Calculated properties

r2SCAN+rVV10 predicts that CsCl-type HoHg(110)/γ-Sr2GeSe4(010) has a shortest interfacial contact distance of 2.70 Å and a dipole-induced potential shift at the interface of 1.31 eV.

r2SCAN+rVV10 gives tetragonal Sr4As2O(001)/cubic GaAs(100) a work of separation of 1.03 J m⁻², a shortest interfacial contact distance of 2.43 Å and a dipole-induced potential shift at the interface of -1.61 eV.

HSE06 + spin-orbit coupling gives the In0.5Ga0.5As0.8125P0.1875–In0.75Al0.25As0.3125P0.6875 heterointerface, coherently strained to (001)-oriented InP a conduction-band edge of the second layer above that of the first layer of 0.376 eV, a valence-band edge of the first layer above that of the second layer of 0.341 eV, a calculated band gap Eg of the first layer of 0.789 eV and a calculated band gap Eg of the second layer of 1.51 eV.

r2SCAN+rVV10 gives cubic YP(100)/rhombohedral B13C2(0001) a work of separation of 2.39 J m⁻², a shortest interfacial contact distance of 1.92 Å and a V_CPD of -1.21 eV.

r2SCAN+rVV10 predicts that cubic TiN(100)/cubic KZnF3(100) (remark: this method failed a lab check: work of separation) has a work of separation of 1.75 J m⁻².

r2SCAN+rVV10 with HSE06 band edges predicts that orthorhombic KAuO2(010) grown on orthorhombic BaZnOS(010), lattice match 2 has a valence-band edge of the film above that of the substrate of 2.06 eV and a conduction-band edge of the film above that of the substrate of 1.59 eV.

r2SCAN+rVV10 gives P4/nmm CuMnAs(001) on F-43m AlP(100) a shortest interfacial contact distance of 2.22 Å and a dipole-induced potential shift at the interface of -0.249 eV.

r2SCAN+rVV10 gives Fm-3m TaN(100) on Fm-3m KCl(100) a shortest interfacial contact distance of 2.95 Å and a dipole-induced potential shift at the interface of 1.72 eV.

r2SCAN+rVV10 gives tetragonal W2B(101)/tetragonal ZrH2(101) a work of separation of 3.82 J m⁻², a shortest interfacial contact distance of 1.86 Å and a V_CPD of 0.606 eV.

HSE06 + spin-orbit coupling gives the InAlAs (50% In)–InAlAs (75% In) heterointerface, coherently strained to (001)-oriented In0.5Al0.5As a conduction-band edge of the second layer above that of the first layer of -0.344 eV, a valence-band edge of the first layer above that of the second layer of -0.219 eV, a calculated band gap Eg of the first layer of 1.44 eV and a calculated band gap Eg of the second layer of 0.881 eV.

r2SCAN+rVV10 predicts that P-43m Cu3TaS4(110) on R3m BaTiO3(11-20) has a work of separation of 0.959 J m⁻², a shortest interfacial contact distance of 1.93 Å and a dipole-induced potential shift at the interface of 2.38 eV.

r2SCAN+rVV10 with HSE06 band edges gives a vertical ZrNCl/PtTeS heterostructure of monolayers (remark: this method failed a lab check: barrier for holes) a valence-band edge of the bottom layer above that of the top layer of 0.886 eV.

r2SCAN+rVV10 gives α-Al(100)/tetragonal MgSiAs2(101) (remark: this method failed a lab check: work of separation) a work of separation of 0.988 J m⁻².

r2SCAN with HSE06 band edges gives the AlGaAs2(110)–Al interface (remark: this method failed a lab check: a barrier's change between two contacts on one III–V crystal; this method failed a lab check: a barrier's change between two nitrides or other such compounds on Si or Ge) a φBn of 0.951 eV and a φBp of 0.788 eV.

r2SCAN+rVV10 with HSE06 band edges gives cubic NaCl(100) grown on cubic ZrOS(100) a valence-band edge of the film above that of the substrate of -2.51 eV and a conduction-band edge of the film above that of the substrate of 0.694 eV.

a learned potential, on a structure that it relaxed and DFT didn't gives AlTi4N3 in P63/mmc (partner: Ni(111), face: (1 1 0)) a ML force field W_adh for the interface with Ni(111) (MLFF-optimised structure, not re-optimised by DFT) of 3.64 J m⁻², a wetting ratio Wad/2γ with Ni(111) (ML potential at its own optimized geometry, not DFT-optimized) of 0.77 and an interface energy with Ni(111) from a machine-learned potential (structure relaxed with that potential, not DFT) of 1.76 J m⁻².